Simulation summary

- rutile TiO2, Na replacing Ti: DD-RSH-CAM charge-state transition level (+1/-1) referenced to the VBM 1.07 eV, charge-state transition level (+1/-1) under the CBM 3.04 eV, charge-state transition level (-1/-3) referenced to the VBM 1.15 eV, charge-state transition level (-1/-3) under the CBM 2.96 eV
- rhombohedral perovskite LaAlO3, Cu replacing Al, net spin 1 μB at charge -1 and 0 μB at charge -2: r²SCAN (remark: this method missed its lab check) charge-state transition level (-1/-2) referenced to the VBM 3.45 eV, charge-state transition level (-1/-2) under the CBM 0.94 eV
- 3C-GaP, P on the Ga site, net spin 1 μB at charge +1 and 0 μB at charge 0: DD-r2SCAN charge-state transition level (+1/0) referenced to the VBM 1.29 eV, charge-state transition level (+1/0) under the CBM 1.06 eV
- 4H-SiC [P63mc], C on Si's site next to P on Si's site, on the quasi-cubic site of Si and the quasi-cubic site of Si, net spin 1 μB at charge 0 and 0 μB at charge -1: r²SCAN (remark: one charge is never the lowest (negative U); this method missed its lab check) charge-state transition level (0/-1) referenced to the VBM 2.57 eV, charge-state transition level (0/-1) under the CBM 0.03 eV
- substitutional CH on the Se site in freestanding single-layer 1T-ZrSe2: r2SCAN+rVV10 + spin-orbit coupling (remark: such values missed their lab check) charge-state transition level (+1/-1) referenced to the VBM -0.17 eV, charge-state transition level (+1/-1) under the CBM 0.86 eV, vacuum-aligned ε(+1/-1) -6.01 eV
- adsorbed N atom (N_ad) on free-standing monolayer 1T-SnSe2: r2SCAN+rVV10 + spin-orbit coupling (remark: depends on the cell's size; the same atoms are lower as another defect; such values missed their lab check) charge-state transition level (0/-1) referenced to the VBM 1.03 eV, charge-state transition level (0/-1) under the CBM 0.05 eV, vacuum-aligned ε(0/-1) -5.26 eV
- magnesium zinc selenide MgZn7Se8 [F-43m], P replacing Zn, an ordered alloy, on the 24g site with 4 Se neighbours at a mean 2.46 Å: r2SCAN with HSE06 band edges (remark: the host's gap may be too narrow) charge-state transition level (+1/0) referenced to the VBM 1.60 eV, charge-state transition level (+1/0) under the CBM 0.90 eV, charge-state transition level (0/-1) referenced to the VBM 2.03 eV, charge-state transition level (0/-1) under the CBM 0.47 eV
- hexagonal La2O3 [P-3m1], Ca replacing La: HSE (remark: r2SCAN misplaces the host's 4f levels; the host's gap may be too narrow; not checked against measurements) charge-state transition level (+1/-1) referenced to the VBM 1.15 eV, charge-state transition level (+1/-1) under the CBM 4.08 eV
- single Cl atom adsorbed on free-standing puckered GeSe monolayer: HSE (remark: such values missed their lab check) charge-state transition level (+1/-1) referenced to the VBM 0.64 eV, charge-state transition level (+1/-1) under the CBM 1.27 eV, vacuum-aligned ε(+1/-1) -4.48 eV
- zinc-blende CdTe [F-43m], Si on Cd's site: G0W0@r2SCAN + r2SCAN+rVV10 relaxation energies (remark: spin-orbit coupling matters here, and is left out; a charge may not be stable; not converged with the cell's size; not checked against measurements) charge-state transition level (+2/+1) referenced to the VBM 1.09 eV, charge-state transition level (+1/0) referenced to the VBM 1.25 eV
- cubic BAs [F-43m], As on B's site next to Be on B's site, in its lowest form at each charge: HSE (remark: not checked against measurements) charge-state transition level (+1/0) referenced to the VBM 1.20 eV, pressure coefficient of the (+1/0) charge transition level with respect to the valence band edge 5 meV/GPa, pressure coefficient of the (+1/0) transition level relative to the conduction band, as depth below the CBM -11 meV/GPa
- hafnium zirconium oxide HfZrO4 [P2_1], Cr interstitial defect, an ordered alloy: G0W0@r2SCAN + r2SCAN relaxation energies (remark: a lower state may be missing; less sure for a partly filled d or f shell; the host's gap may be too narrow; not converged with the cell's size; not checked against measurements) charge-state transition level (-1/-2) referenced to the VBM 4.83 eV